First-principles data

* triclinic Mg2Hg4Se3S3 in P1: optB86b-vdW (remark: doubtful: it includes the strain energy of another functional's geometry) formation energy referenced to the Imm2 phases of MgHg2S3 and MgHg2Se3 -4.514 meV atom⁻¹